Compound & Symmetry & Functional & Result \\
\hline
Sc3GaO & C2/c & r2SCAN & DOS near EF (about ±0.2 eV) 0.420 states/eV per atom; energy relative to the Pm-3m phase 86.99 meV atom⁻¹ \\
Ag3BiSe4 & I-42m & HSE06 & DOS near EF (about ±0.2 eV) 0.221 states/eV per atom \\